Computed values

When the reaction La-O + NH3 → La-NH2 + H-O of one molecule with one La-O bond in amorphous La2O3 (at one 2.46 Å bond picked as typical, with the attacked La bonded to 7 O, and the leaving O to 4 La at angles of 104°, 106° and 135° to the bond) is calculated with transition-state theory on r2SCAN+rVV10 (remark: not checked against measurements; a learned potential made the glass; other bonds change too; includes the molecule's move from another atom, where it may react more easily; the attacked bond doesn't fully break; no tunnelling or back reaction), the log10 of the pre-exponential factor in s⁻¹ at 25 °C, including the zero-point contribution is 15.1, the log10 of the pre-exponential factor in s⁻¹ at 400 °C, including the zero-point contribution is 14.2 and the log10 of the pre-exponential factor in s⁻¹ at 900 °C, including the zero-point contribution is 14.0.

We ran transition-state theory on r2SCAN+rVV10 on the reaction Se-Se + H2 → Se-H + H-Se of one molecule with one Se-Se bond in As<sub>2</sub>Se<sub>3</sub> with an amorphous structure (representative site, Se–Se bond 2.37 Å, attacked Se bound to 1 Se and 1 As, leaving Se bound to 1 Se and 1 As at 101° to the bond) (remark: not checked against measurements; a learned potential made the glass; other bonds change too; no tunnelling or back reaction) and found that its log10 of the pre-exponential factor in s⁻¹ at 25 °C, including the zero-point contribution is 12.1, its log10 of the rate constant in s⁻¹ from the pre-reaction complex at 400 °C is -1.6, its log₁₀ of the pseudo-first-order rate constant per bond in s⁻¹, in equilibrium with gas at 1 bar and 400 °C is -7.5, its log10 of the pre-exponential factor in s⁻¹ at 400 °C, including the zero-point contribution is 11.7, its log10 of the rate constant in s⁻¹ from the pre-reaction complex at 900 °C is 3.9 and its log₁₀ of the pseudo-first-order rate constant per bond in s⁻¹, in equilibrium with gas at 1 bar and 900 °C is -1.4.